Calculated properties

With r²SCAN, we obtain for the (010) surface of Al2GeSiO7 [Cm] (11.8 Å film) a γ_surf of 1.90 J m⁻².
Calculations on cubic Au4 Lu3 Sc1 Sn4 [P4̄3m, #215] with PET-OMAD-S (machine-learned potential) yield a volume per atom of 23.3 Å^3/atom.
With GGA-PBE, we obtain for hexagonal Hf3 Mo2 N6 Ti1 [P6̄2m, #189] (remark: doubtful: it includes the strain energy of another functional's geometry) a mixing energy relative to HfTiN₂ and HfMoN₂ in the P6̄m2 structure of -48.20 meV atom⁻¹.
Calculations on the O_N defect in zinc-blende boron nitride (1 out of 27) with GGA-PBEsol yield an energy of substitution of 2.09 eV.
With SevenNet-0 (machine-learned potential), we obtain for triclinic Ge1 Mg4 N8 Si2 Sn1 [P1, #1] a transverse elastic wave velocity in the polycrystal of 4.417 km/s and a θ_D from elastic constants of 640.5 K.
With rev-vdW-DF2, we obtain for monoclinic Cr2 Mo1 O12 Re1 [Pm, #6] (remark: doubtful) a D(E) averaged from about 0.4 eV below to about 0.4 eV above E_F of 0.153 states/eV per atom.
Calculations on the (010) surface of Ga3AsBi2 [Imm2] (6.5 Å film) with PBE+D4 yield a calculated bandgap energy of 0.00 eV.
With GGA-PBEsol, we obtain for the monoclinic Mo1 W1 (100) surface [C2/m, #12] (13.3 Å thick film) a γ_surf of 3.33 J m⁻².